Computed values

crystal & system & functional & remark & initial-state contribution to the O 1s binding energy shift from the average over O atoms in the defect-free film [eV] & initial-state ΔBE(O 1s) vs. the same atom without the defect [eV] \\
\hline
glassy InGaZnO₄ & O atom (bonded to 3 In and 1 Zn; 3.64 Å from the defect) at interstitial H (charge -1; as a hydroxyl; nearest metals Ga at 2.7 Å, In at 2.8 Å, In at 2.8 Å, Zn at 2.9 Å and In at 2.9 Å) & r2SCAN meta-GGA & not checked against measurements; a learned potential made the glass; it may ionize in a larger cell; metals trap two of the electrons, and in HSE06 such forms are almost never as stable as charge +1; without the cell's charged background, about 0.2 eV higher per unit of positive charge; with the core hole its sign may differ & 0.16 & 0.04 \\